VNi9Ge2 (space group P4/mmm, No. 123) | r²SCAN | volume per atom: 11.0 A^3/atom
Cs2TlCd2Br7 (space group I4/mmm, No. 139) | r²SCAN+rVV10 | volume per atom: 35.0 A^3/atom
Ca2LaMoO6 (space group P21/c, No. 14) | r²SCAN+U | volume per atom: 13.8 A^3/atom
V2IrSi (space group Immm, No. 71) | r²SCAN | volume per atom: 12.8 A^3/atom
CuAl2Se3I (space group Cm, No. 8) | r²SCAN+rVV10 | volume per atom: 24.9 A^3/atom
Ta2Ru5B2As (space group P4/mbm) | r²SCAN | volume per atom: 12.7 A^3/atom
Sr2Ag3ZnIn4 (space group P-4m2) | r²SCAN | volume per atom: 25.1 A^3/atom
C20H14S2 (space group P-1) | r²SCAN+rVV10 | volume per atom: 10.4 A^3/atom